Calculated properties

r²SCAN with HSE06 band edges run on MgCN2 in P6_3/mmc, S incorporated on the N sublattice finished: transition level ε(2-/3-) measured from the VBM = 4.92 eV, transition level ε(2-/3-) measured down from the CBM = 0.05 eV
r²SCAN+rVV10 with HSE06 band edges run on ordered Cd0.5Zn0.5Se in Pmn2_1, Cd self-interstitial (remark: further charges may be stable) finished: transition level ε(2+/+) measured from the VBM = 1.34 eV, transition level ε(2+/+) measured down from the CBM = 0.51 eV, transition level ε(+/0) measured from the VBM = 1.59 eV, transition level ε(+/0) measured down from the CBM = 0.26 eV
PBE0 run on HfO2 in Pca2_1, La–Ta defect pair (La_Hf–Ta_Hf) finished: transition level ε(+/0) measured from the VBM = 0.97 eV, transition level ε(0/-) measured from the VBM = 5.19 eV, transition level ε(-/3-) measured from the VBM = 5.66 eV
r²SCAN with HSE06 band edges run on Ba2HfO4 in I4/mmm, F incorporated on the O sublattice, 4e site (0, 0, 0.16) finished: transition level ε(+/0) measured from the VBM = 4.84 eV, transition level ε(+/0) measured down from the CBM = 0.01 eV
r²SCAN with HSE06 band edges run on Ag2MgSiSe3S in Cm, N incorporated on the S sublattice (remark: further charges may be stable) finished: transition level ε(0/-) measured from the VBM = 0.18 eV, transition level ε(0/-) measured down from the CBM = 1.72 eV
HSE06 run on Ca6Bi2AsP in P21/c, Bi on P's site (remark: further charges may be stable) finished: transition level ε(2+/0) measured from the VBM = 0.08 eV, transition level ε(2+/0) measured down from the CBM = 1.29 eV
HSE06 run on ordered Hf0.25Zr0.75O2 in P1, Zr self-interstitial (remark: further charges may be stable) finished: transition level ε(4+/2+) measured from the VBM = 3.54 eV, transition level ε(4+/2+) measured down from the CBM = 2.02 eV, transition level ε(2+/+) measured from the VBM = 3.81 eV, transition level ε(2+/+) measured down from the CBM = 1.75 eV, transition level ε(+/0) measured from the VBM = 4.08 eV, transition level ε(+/0) measured down from the CBM = 1.48 eV
r²SCAN+rVV10 with HSE06 band edges run on ZnBeTe2 in Pmn2_1, Li incorporated on the Zn sublattice finished: transition level ε(0/-) measured from the VBM = 0.06 eV, transition level ε(0/-) measured down from the CBM = 2.51 eV
r²SCAN with HSE06 band edges run on LiCa7Ge3H3 in Pnma, interstitial Ge finished: transition level ε(2+/+) measured from the VBM = 0.10 eV, transition level ε(2+/+) measured down from the CBM = 1.14 eV, transition level ε(+/0) measured from the VBM = 0.32 eV, transition level ε(+/0) measured down from the CBM = 0.92 eV
r²SCAN with HSE06 band edges run on ZnSn2O5 in Cmcm, F incorporated on the O sublattice, 8f site at (0, 0.05, 0.11) finished: transition level ε(+/0) measured from the VBM = 2.72 eV, transition level ε(+/0) measured down from the CBM = 0.02 eV
HSE06 run on cubic double perovskite Ba2MgWO6, Ba monovacancy (remark: further charges may be stable) finished: transition level ε(2+/2-) measured from the VBM = 0.89 eV, transition level ε(2+/2-) measured down from the CBM = 3.43 eV
r²SCAN+rVV10 with HSE06 band edges run on Ba5Sb4 in Cmce, O incorporated on the Sb sublattice, Wyckoff position 8d at (0.2, 0, 0) finished: transition level ε(+/0) measured from the VBM = 0.34 eV, transition level ε(+/0) measured down from the CBM = 0.39 eV, transition level ε(0/-) measured from the VBM = 0.44 eV, transition level ε(0/-) measured down from the CBM = 0.28 eV
HSE06 run on TiSnO4 in Cm, Nb on Ti's site, site 2a at 0.34 0 0.82 (remark: further charges may be stable) finished: transition level ε(+/0) measured from the VBM = 3.06 eV, transition level ε(+/0) measured down from the CBM = 0.61 eV
DD-RSH-CAM run on Zn2GaO2N in Cmc2_1, N monovacancy finished: transition level ε(3+/+) measured from the VBM = 1.37 eV, transition level ε(3+/+) measured down from the CBM = 2.16 eV
HSE06 run on AsSe2 in C2, Br incorporated on the Se sublattice, crystallographic site 4c, frac. coords. [0.17, 0.79, 0.85] finished: transition level ε(+/0) measured from the VBM = 1.13 eV, transition level ε(+/0) measured down from the CBM = 0.64 eV, transition level ε(0/-) measured from the VBM = 1.57 eV, transition level ε(0/-) measured down from the CBM = 0.20 eV
HSE06 run on GaN, Mn–Li defect pair (Mn_Ga–Li_i) finished: transition level ε(2+/+) measured from the VBM = 0.46 eV, transition level ε(2+/+) measured down from the CBM = 2.74 eV, transition level ε(+/0) measured from the VBM = 1.09 eV, transition level ε(+/0) measured down from the CBM = 2.10 eV
r²SCAN with HSE06 band edges run on Ba6SrZr(BO3)6 in R-3, Be incorporated on the B sublattice finished: transition level ε(+/0) measured from the VBM = 1.14 eV, transition level ε(+/0) measured down from the CBM = 4.73 eV, transition level ε(0/-) measured from the VBM = 1.36 eV, transition level ε(0/-) measured down from the CBM = 4.52 eV
HSE06 run on WO3 in P2_1/c, Ru interstitial defect (remark: further charges may be stable) finished: transition level ε(4+/3+) measured from the VBM = 1.88 eV, transition level ε(4+/3+) measured down from the CBM = 1.20 eV, transition level ε(3+/2+) measured from the VBM = 2.43 eV, transition level ε(3+/2+) measured down from the CBM = 0.65 eV
r²SCAN with HSE06 band edges run on perovskite KMgF3 in Pm-3m, Sc on Mg's site finished: transition level ε(+/0) measured from the VBM = 8.03 eV, transition level ε(+/0) measured down from the CBM = 1.58 eV
r²SCAN+rVV10 with HSE06 band edges run on orpiment (As2S3), P incorporated on the S sublattice, 4e site (0.17, 0.1, 0.15) finished: transition level ε(+/0) measured from the VBM = 0.52 eV, transition level ε(+/0) measured down from the CBM = 2.21 eV, transition level ε(0/-) measured from the VBM = 1.25 eV, transition level ε(0/-) measured down from the CBM = 1.47 eV
HSE06 run on Ba8Al10O5(BO3)12 in P-1, O monovacancy, Wyckoff position 2i (0.32, 0.29, 0.09) finished: transition level ε(2+/0) measured from the VBM = 3.02 eV, transition level ε(2+/0) measured down from the CBM = 3.23 eV, transition level ε(0/-) measured from the VBM = 6.10 eV, transition level ε(0/-) measured down from the CBM = 0.15 eV
r²SCAN with HSE06 band edges run on BaSr2O3 in P-3m1, H interstitial defect (remark: further charges may be stable) finished: transition level ε(+/-) measured from the VBM = 3.15 eV, transition level ε(+/-) measured down from the CBM = 1.01 eV
r²SCAN+rVV10 with HSE06 band edges run on InSb2S4Cl in C2/m, H interstitial defect (remark: further charges may be stable) finished: transition level ε(+/-) measured from the VBM = 1.54 eV, transition level ε(+/-) measured down from the CBM = 0.66 eV
DD-RSH-CAM run on 3C-SiC, H incorporated on the C sublattice (remark: further charges may be stable) finished: transition level ε(3+/+) measured from the VBM = 1.05 eV, transition level ε(3+/+) measured down from the CBM = 1.41 eV, transition level ε(+/0) measured from the VBM = 2.19 eV, transition level ε(+/0) measured down from the CBM = 0.26 eV